{"compound": "C5H15Cl2NPW", "space_group": "#2", "method": "r2SCAN+rVV10", "E(VB) − E(VB−1) [eV]": 0.47}
{"compound": "Cu2 Zn5", "space_group": "#15", "method": "r²SCAN", "enthalpy of formation [eV atom⁻¹]": -0.09}
{"compound": "Co2TiIn", "space_group": "P4/mmm", "method": "r²SCAN", "Ti quadrupolar coupling constant CQ (absolute value) [MHz]": 15.2, "frequency of the uppermost Ti NQR line [MHz]": 3.25, "principal EFG component Vzz at the In site [×10²¹ V/m²]": -9.79, "EFG asymmetry parameter η at the In site": 0.00, "In quadrupolar coupling constant CQ (absolute value) [MHz]": 183, "frequency of the uppermost In NQR line [MHz]": 30.5}
{"compound": "Al7 Au1 Ca2", "space_group": "#115", "method": "r²SCAN", "calculated Eg [eV]": 0.00}